Computed values

crystal	space group	method	remark	result	observed
Ti2AsF	Cmmm	r2SCAN+U	-	largest local moment 1.30 μB; magnetization 0.00 T; absolute spin polarisation at the Fermi level 0.00 %; energy change from FM to the most stable non-FM ordering -28.5 meV per magnetic atom	-
W2Te3	P-31c	r2SCAN+rVV10	-	formation enthalpy 0.10 eV/atom	-
LiCo2Rh	F-43m	r2SCAN	-	computed bandgap 0.00 eV	-
V6O11	P-1	r2SCAN+U	-	computed direct band gap 0.47 eV	-
Zr2O	Pnnm	r2SCAN	-	net magnetization 0.00 μ_B/atom	-
bixbyite Ti2O3	-	HSE06	-	computed direct band gap 1.71 eV; crystal density 4.37 g/cm^3; energy above the convex hull of competing phases 10 meV per atom	Ti2O3 (R-3c): density 4.56 g/cm³
BaCuO2	C2	r2SCAN+U+rVV10, by a search for non-collinear orders	-	M_tot (noncollinear) 0.00 μB per formula unit	-
MgGaAsPo	R3m	r2SCAN	-	rigidity modulus 22 GPa; Young's modulus 56 GPa	-
Ta2NbNiP2S2	R3m	PBEsol	-	volume 15.0 Å^3/atom	-
IrV2O5	Pmn2_1	r2SCAN+U	the magnetic order is undecided	largest local moment 0.86 μB; magnetization 0.29 T; absolute spin polarisation at the Fermi level 14 %; energy change from FM to the most stable non-FM ordering 0.0 meV per magnetic atom	-
FeCrTe5	Cmcm	r2SCAN+rVV10	-	crystal density 6.27 g/cm^3; energy above the convex hull of competing phases 272 meV per atom; cohesion energy 2.96 eV/atom; total DOS at the Fermi energy 0.42 per eV per atom	-
Al4GeC2	Fd-3m	r2SCAN	-	volume 14.0 Å^3/atom	-